optPBE-vdW gives C1 Ge11 (space group P3m1) a mean atomic volume of 22.1 A^3/atom. PET-MAD-S 1.6 (machine-learned potential) gives SrCaAu2 (space group Fm-3m) a mean atomic volume of 25.7 A^3/atom.